First-principles data

- tetragonal ordered In0.5Al0.5P0.25Sb0.75 [P-4m2]: HSE06 calculated energy gap 1.11 eV
- Nowotny–Juza LiZnP, 3 GPa: ωB97X calculated energy gap 6.21 eV [experimental value: LiZnP (F-43m) at ambient pressure: band gap 2.04 eV (direct)]